First-principles data

optB88-vdW//rev-vdW-DF2 run on B2 adsorbed on the Rh(211) surface (remark: the same calculation in rev-vdW-DF2 missed its lab check) finished: formation energy relative to BH3(g) and H2(g) = -2.74 eV
optB88-vdW//rev-vdW-DF2 run on cyclo-C(CF3)CHC(CF3)OSiHO adsorbed on Cu(111) (remark: the same calculation in rev-vdW-DF2 missed its lab check) finished: E_form relative to HF, CH4, H2O, SiH4 and H2 gases = 7.53 eV